DFT results

Calculations on the band of the symmetric C-H stretch of CH3 bonded to O (3 modes per cell) at the reacting site after the step O-H* + Si(nPr)(OMe)3 → O-Si(OMe)3* + C3H8 on α-cristobalite SiO2(101) surface with 4.9 single silanol groups per nm² (computational cell 1.6 nm² in area) with r²SCAN+rVV10 (remark: such values missed their lab check in r2SCAN+rVV10; the product may have lower forms) yield a harmonic wavenumber (intensity-weighted mean) of 3015 cm-1, an anharmonic wavenumber (Morse estimate) of 2886 cm-1 and a harmonic wavenumber with D in place of H of 2160 cm-1.
Calculations on the band of the bend of SiH bonded to three Si (8 modes per cell) beside the reacting site before the step SnCl4(g) → SnCl3* + Cl* (at two bonded surface atoms (bare Si and bare Si)) on Si(110) slab with H atoms on the remaining surface sites (computational cell 1.3 nm² in area) with rev-vdW-DF2 yield a harmonic wavenumber (intensity-weighted mean) of 603 cm-1.